DFT results

Within DFT-r2SCAN, CuIn₄Rh₅ (space group P4/mmm, tetragonal) is found to have a worst-axis ρ0λ of 33.6 ×10⁻¹⁶ Ω m².

Within DFT-r2SCAN, Cu₃S₄Te (space group Pmn2₁, orthorhombic) is found to have a copper 3d occupation number per atom of 9.6, a normalized first moment of the occupied Cu 3d projected density of states about EF of -2.44 eV, a tellurium 5s occupation number per atom of 1.9, a normalized first moment of the occupied Te 5s projected density of states about EF of -11.98 eV, a tellurium 5p occupation number per atom of 3.2 and a sulfur 3p occupation number per atom of 4.7.

Pd15PtSn4 (space group P4/mmm) was studied in DFT-r2SCAN, where its mean interband ε″ (800–2500 nm) equals 58.

Within r²SCAN+rVV10, C₁₅H₁₂F₂O₂ (space group P1̄, triclinic) is found to have a shear elastic modulus of 4.3 GPa, a tensile modulus of 11.5 GPa, a transverse contraction ratio of 0.35, a density of 1.47 g/cc, a bulk modulus of elasticity of 12.1 GPa and a universal anisotropy index A^U of 4.0.

Within r²SCAN+U+rVV10, C2H14F2Fe2N2O10S2 (space group P-1) is found to have an elastic stiffness constant C11 of 53.0 GPa, an elastic stiffness constant C12 of 27.2 GPa, an elastic stiffness constant C13 of 23.9 GPa, an elastic stiffness constant C22 of 91.8 GPa, an elastic stiffness constant C23 of 29.0 GPa and an elastic stiffness constant C33 of 62.8 GPa.

Within r²SCAN+rVV10, GaMnPSr (space group P4/nmm, tetragonal) is found to have a magnitude of CQ(Mn) of 13.0 MHz, a highest zero-field quadrupole resonance frequency of the Mn nuclei of 3.90 MHz, an EFG Vzz (Ga) of -1.85 ×10²¹ V/m², a quadrupole asymmetry parameter for gallium of 0.00, a magnitude of CQ(Ga) of 7.65 MHz and a highest zero-field quadrupole resonance frequency of the Ga nuclei of 3.83 MHz.

B₂Ni₃Pt₄ (space group C2/m, monoclinic) was studied in DFT-r2SCAN, where its average volume per atom equals 11.9 Å3/atom.

BaSrOTe (space group P4/nmm) was studied in r²SCAN+rVV10, where its elastic stiffness constant C11 equals 75.0 GPa, its elastic stiffness constant C12 equals 63.4 GPa, its elastic stiffness constant C13 equals 11.9 GPa, its elastic stiffness constant C33 equals 80.1 GPa, its elastic stiffness constant C44 equals 12.8 GPa and its elastic stiffness constant C66 equals 57.2 GPa.

BiPd₆Pt (space group P4/mmm, tetragonal) was studied in DFT-r2SCAN, where its average volume per atom equals 16.0 Å3/atom.

Ca₅HP₃ (space group P6₃/mcm, hexagonal) was studied in DFT-r2SCAN, where its phosphorus 3p occupation number per atom equals 4.9, its mean energy of the filled phosphorus 3p states measured from the valence band edge equals -2.29 eV, its hydrogen 1s occupation number per atom equals 1.6 and its mean energy of the filled hydrogen 1s states measured from the valence band edge equals -4.32 eV.

OsSc₂Tl (space group P4/mmm, tetragonal) was studied in DFT-r2SCAN, where its mean interband ε″ (800–2500 nm) equals 19.

Within DFT-r2SCAN, BaSr2In (space group Immm) is found to have an average QTAIM atomic volume of Ba of 39.9 Å³, an average QTAIM atomic volume of Sr of 40.1 Å³ and an average QTAIM atomic volume of In of 67.3 Å³.